Ni2Cu2N [P4/mmm, #123], Al_Cu, 12.5% Al doping / r2SCAN (remark: doubtful) / density of states within about 0.4 eV of the Fermi level: 0.465 states/eV per atom
MnSe2 [Pa-3, #205] / PBEsol (remark: not the ground state) / density of states within about 0.4 eV of the Fermi level: 0.736 states/eV per atom / spin polarisation near the Fermi level: -86.90 % / largest spin moment on one atom: 1.112 μB [measured: MnSe2 (pyrite, Pa-3): ordered moment = 5 μB (for Mn)]
NbWS2Se2 [P3m1, #156], Nb_W^×, periodic cell with 24 atoms / GFN1-xTB (tight binding) / density of states within about 0.4 eV of the Fermi level: 0.726 states/eV per atom
ScFeGe [P31m, #157], Mo_Fe, 1-in-9 replacement / r2SCAN / density of states within about 0.4 eV of the Fermi level: 0.542 states/eV per atom / spin polarisation near the Fermi level: -30.68 % / net spin moment of the cell: 21.42 μB / largest spin moment on one atom: 2.930 μB
FeCoPtNi [Pmmm, #47], Zn_Co, 25% Zn doping / PBEsol / density of states within about 0.4 eV of the Fermi level: 0.800 states/eV per atom / spin polarisation near the Fermi level: -43.00 % / net spin moment of the cell: 20.16 μB / largest spin moment on one atom: 2.850 μB
Ca2Si3C [R32, #155], V_Ca^× (next to 2 C, 6 Ca and 12 Si), periodic cell with 24 atoms / PBE / density of states within about 0.4 eV of the Fermi level: 0.295 states/eV per atom
Ta2Nb2CN3 [P3m1], neutral Ta vacancy (next to 6 N), 32-atom cell / r2SCAN / density of states within about 0.4 eV of the Fermi level: 0.307 states/eV per atom
MnS2 [Pa-3, #205] / r2SCAN / density of states within about 0.4 eV of the Fermi level: 0.187 states/eV per atom / spin polarisation near the Fermi level: -86.40 % / largest spin moment on one atom: 1.177 μB [measured: MnS2 (pyrite, Pa-3): ordered moment = 5 μB (for Mn)]
TiNbSi4 [P21/m, #11] / PBE / density of states within about 0.4 eV of the Fermi level: 0.394 states/eV per atom
Ti3Hf2C2N3 [Cm, #8] / PBE / density of states within about 0.4 eV of the Fermi level: 0.303 states/eV per atom
PdZn [R-3m, #166] / PBE / density of states within about 0.4 eV of the Fermi level: 0.355 states/eV per atom
Ta6CN2 [P-31m, #162], V_N^×, periodic cell with 27 atoms / r2SCAN / density of states within about 0.4 eV of the Fermi level: 0.428 states/eV per atom
1T-TiSe2 / LDA / density of states within about 0.4 eV of the Fermi level: 0.336 states/eV per atom
AgCd2AlTe4 [Pmm2, #25], Bi_Te (next to 1 Ag, 1 Al and 2 Cd), 1-in-16 replacement / r2SCAN+D3(BJ)-ATM (remark: doubtful) / density of states within about 0.4 eV of the Fermi level: 0.128 states/eV per atom
TaWS2Se2 [P3m1, #156], Y_Ta (next to 3 S and 3 Se), 1-in-6 replacement / PBE+D3(BJ) / density of states within about 0.4 eV of the Fermi level: 0.300 states/eV per atom
B2 AuZn [Pm-3m], neutral Au vacancy, 32-atom cell / PBE / density of states within about 0.4 eV of the Fermi level: 0.252 states/eV per atom
orthorhombic CoTe2 / PBE (remark: doubtful) / density of states within about 0.4 eV of the Fermi level: 0.729 states/eV per atom
CsKNa2 [P4/mmm, #123] / PBEsol / density of states within about 0.4 eV of the Fermi level: 0.681 states/eV per atom / highest zone-centre vibration of the computed cell: 94.78 cm⁻¹ / energy of mixing from CsK3 and CsNa3 in the P4/mmm structure: -1.491 meV/atom
hexagonal ReB2 [P63/mmc, #194], B_Re^×, periodic cell with 54 atoms / r2SCAN / density of states within about 0.4 eV of the Fermi level: 0.202 states/eV per atom
Mo3ReS8 [Pmm2, #25], V_S^× (site 4 of 4), periodic cell with 24 atoms / optB88-vdW / density of states within about 0.4 eV of the Fermi level: 0.238 states/eV per atom
Sr2TiNbO6 [I4/m, #87] / SCAN / density of states within about 0.4 eV of the Fermi level: 0.220 states/eV per atom
VTaO4 [I-4m2, #119] / PBE (remark: doubtful) / density of states within about 0.4 eV of the Fermi level: 0.440 states/eV per atom / spin polarisation near the Fermi level: 91.65 %
B4N3As [Pmm2, #25], Ge_B (next to 4 N), 12.5% Ge doping / PBEsol / density of states within about 0.4 eV of the Fermi level: 0.161 states/eV per atom
W2Co5Mo [Cmmm] / PBEsol / density of states within about 0.4 eV of the Fermi level: 0.982 states/eV per atom / spin polarisation near the Fermi level: -3.11 % / largest spin moment on one atom: 1.010 μB